DFT results

Crystal  Symmetry  System  Theory  Calculated VBM–CBM gap [eV]
Sr4As2ClBr  P2/m  +1% biaxial strain in the (100) plane  GGA-PBEsol  1.29
RuTa2  P4/mmm, No. 123  -  MS0  0.00
TaTl3Se4  I-43m, No. 217  -  DD-RSH-CAM  2.79
SnLiRbCl6  P312, No. 149  at 2 GPa  HSE  4.48